## wurtzite gallium nitride (space group #186), As-Sc pair (As<sub>N</sub>–Sc<sub>Ga</sub>), charge +2, spin 1, about Cs symmetry, nucleus: Ga with 3 N at 1.89 to 1.91 Å and 1 As at 2.39 Å, 2.39 Å from the atom with the most spin
DD-PBE0 on HSE06 geometries results
e²qQ/h for ⁶⁹Ga: 47.5 MHz
net spin within the atom's Voronoi cell: 0.058 electrons